According to r2SCAN meta-GGA, the (110) surface of CaCu3Ru4O12 (Im-3) (ending in 2 O over O) has a mean E_surf of 1.51 J/m2 and a mean direction-averaged surface stress (tensile positive) of 1.2 N/m.
At the r2SCAN meta-GGA level, a (10-11) slab of CrNb2V3 (R-3m) (V2Cr-terminated, with Nb beneath and, on the other side, Nb-terminated, with V beneath) shows a mean E_surf of 3.03 J/m2 and a mean direction-averaged surface stress (tensile positive) of 2.7 N/m.